Simulation summary

We ran r2SCAN on Au2Al (Pnma) and found that its optical absorption per unit volume of a small spherical particle in water between 400 and 700 nm is 11 μm²/μm³ and its optical absorption per unit volume of a small spherical particle in water between 700 and 1350 nm is 2.8 μm²/μm³.